Calculations on a single Ta-for-Ni substitution in the outermost atomic layer of the Ni-terminated (100) facet of δ-Ni2Si (axes b < a < c) with rev-vdW-DF2 (remark: run without spin, though it may be magnetic) yield a vertical offset of Ta above the highest atoms of the clean substrate of 0.25 Å, a Ta displacement from the ideal lattice site of 0.26 Å, a closest tantalum–silicon contact distance of 2.51 Å, a closest tantalum–nickel contact distance of 2.53 Å, a net Bader charge of Ta of 0.88 e and a max. host atom displacement of 0.32 Å.